Simulation summary

Calculations on the ScZn2 (10-10) surface [P6_3/mmc, #194] (d_slab = 9.0 Å) with r2SCAN meta-GGA yield a mean distance to the nearest neighbour of 2.700 Å, a distance between the film's outermost nuclei of 7.824 Å and a shortest distance between two atoms of 2.534 Å.

Calculations on Mg5S4Te [I4/m, #87] with r2SCAN meta-GGA yield a volume of 19.3 Å³/atom.

Calculations on a neutral Sr vacancy in Ba2SrNBi [P4/mmm] (30-atom cell) with r2SCAN+D3(BJ)-ATM (remark: doubtful) yield a calculated widest gap near the Fermi level of 0.287 eV.

Calculations on LaRhGa4Si2 [P4/mmm] with BEEF-vdW yield a calculated band gap of 0.00 eV.

Calculations on a neutral Al-on-Ga antisite defect in Hf2GaAl3 [R-3m, #166] (vs. pure elements, 24 atoms/cell) with PET-OMat-S (machine-learned potential) yield a defect formation energy of -0.05 eV.

Calculations on Ti5Ge2Si [Fmmm, #69] with r2SCAN meta-GGA yield a lattice constant a of 9.351 Å, a lattice constant b of 9.351 Å and a lattice constant c of 11.58 Å.

Calculations on Ti4AgIn3 [I4/mmm] with DFT (PBEsol) yield a density of states within about 0.4 eV of the Fermi level of 1.023 states/eV per atom.

With PBEsol+DMFT, we obtain for the Cr3N2 (0001) surface [R-3c, #167] (d_slab = 9.4 Å) a calculated band gap of 0.00 eV.